HSE06 predicts that monoclinic TaCeO₄ (P2₁/c, no. 14) has a calculated electronic band gap of 2.73 eV. r2SCAN predicts that Ag2Au8Zn (C2/m) has a calculated electronic band gap of 0.00 eV. HSE06 predicts that CoAgTe₂ (R-3m, no. 166) has a calculated electronic band gap of 0.00 eV. r2SCAN predicts that CuNi₄W (C2/m, no. 12) has a calculated electronic band gap of 0.00 eV. HSE06 predicts that Hf₃O₃N₂ (Cmcm, no. 63) has a calculated electronic band gap of 4.58 eV. HSE06 gives Ga₄HgAs₄S (R3m, no. 160) a calculated electronic band gap of 1.08 eV. HSE06 predicts that Ir6Zn5Sn (Immm) has a calculated electronic band gap of 0.00 eV. HSE06 gives Al₂BaSi₂ (I4/mmm, no. 139) a calculated electronic band gap of 0.00 eV. r²SCAN+rVV10 gives AlMgKBr₆ (P-31c, no. 163) a calculated electronic band gap of 4.47 eV. HSE06 predicts that NpBiSrO₆ (P-31c, no. 163) has a calculated electronic band gap of 2.88 eV. HSE06 predicts that Tc₂Y₂O₇ (Fd-3m, no. 227) has a calculated electronic band gap of 2.89 eV. HSE06 predicts that Pd₂Ni₂Hf₃P₄ (Pm, no. 6) has a calculated electronic band gap of 0.00 eV. HSE06 predicts that ordered Ta₀.₂₅Nb₀.₇₅S₂ (R-3m, no. 166) has a calculated electronic band gap of 0.00 eV. HSE06 predicts that N₂O₁₄S₃ (Cc, no. 9) has a calculated electronic band gap of 4.03 eV. r2SCAN predicts that BiAcO₄ (P2₁/c, no. 14) has a calculated electronic band gap of 1.11 eV. r²SCAN+rVV10 predicts that BiSn₄Sb₃ (Pm-3m, no. 221) has a calculated electronic band gap of 0.00 eV. HSE06 gives Co₃ZnF₈ (C222, no. 21) a calculated electronic band gap of 4.90 eV. HSE06 gives NiInPuO6 (P-31c) a calculated electronic band gap of 2.49 eV. HSE06 gives HfCu₂Sr₂Se₅ (C2/m, no. 12) a calculated electronic band gap of 0.81 eV. HSE06 predicts that Pt₂PdCuO₆ (Cmmm, no. 65) has a calculated electronic band gap of 1.54 eV. HSE06 gives Ag2PdBr8 (C2/m) a calculated electronic band gap of 1.30 eV. r²SCAN+rVV10 gives ordered Cs₀.₅K₀.₅ZnCl₃ (C2/c, no. 15) a calculated electronic band gap of 4.88 eV. HSE06 predicts that V₂CuRa₂F₁₂ (P1, no. 1) has a calculated electronic band gap of 3.36 eV. HSE06 gives RePaCo₂O₈ (Cmmm, no. 65) a calculated electronic band gap of 2.28 eV. HSE06 gives V₃Nb₂Cu₁₅S₂₀ (P-42m, no. 111) a calculated electronic band gap of 2.06 eV. HSE06 predicts that C11H9N3O4 (P21/m) has a calculated electronic band gap of 3.92 eV. HSE06 predicts that BeHgO₂ (I-42d, no. 122) has a calculated electronic band gap of 1.34 eV. HSE06 gives Au₆Sr₂Si (Fm-3m, no. 225) a calculated electronic band gap of 0.00 eV. r2SCAN predicts that NpAc₆O₁₂ (R-3, no. 148) has a calculated electronic band gap of 2.23 eV. HSE06 gives C5H4O2N4 (P-1) a calculated electronic band gap of 4.19 eV. r2SCAN predicts that Y3CuSe2 (C2/m) has a calculated electronic band gap of 0.00 eV. HSE06 predicts that RhTlCs₂F₆ (Fm-3m, no. 225) has a calculated electronic band gap of 4.34 eV.